{"formula": "Nb diffusion in bulk hcp Ru", "xc": "PBEsol", "remark": "the same calculation in r2SCAN missed its lab check", "E_m of the substitutional Nb–Ru vacancy pair [eV]": 2.44}